Simulation summary

Calculations on the Σ11 (441)/(-2-25)[1-10] asymmetric tilt grain boundary in fcc Rh with r²SCAN + Landauer transport (remark: this method missed its lab check; a lower structure may exist; may depend on the cell's size) yield an AR of 0.346 fΩ m², a mean electron reflectance with the (441) grain as the incident side of 44.0 %, a mean electron reflectance with the (-2-25) grain as the incident side of 45.0 % and an area-normalised Landauer conductance, G/A of 1.288 ×10¹⁵ S/m². With PBEsol + Landauer transport, we obtain for the (109) symmetric tilt boundary with tilt axis [010] in C11b MoSi2 (remark: the same calculation in r2SCAN missed its lab check on pure metals' clean boundaries; sensitive to the cell, as the crystal has few channels) an AR of 7.75 fΩ m², an average probability of electron reflection of 53.6 % and an area-normalised Landauer conductance, G/A of 0.06918 ×10¹⁵ S/m².